alpha-Al2O3 (space group R-3c), Y on Al's site next to Y on Al's site, charge -1, spin 1/2, about C1 symmetry, nucleus: O with 3 Al at 1.81 to 2.04 Å and 1 Y at 2.26 Å, 3.09 Å from the atom with the most spin
functional: DD-PBE0 on HSE06 geometries
isotropic ¹⁷O hyperfine constant A_iso: -51.0 MHz
anisotropic ¹⁷O hyperfine coupling constant b (A∥ = a + 2b): -3.41 MHz
¹⁷O quadrupole coupling constant: 3.63 MHz
Voronoi atomic spin population ρ: 0.057 electrons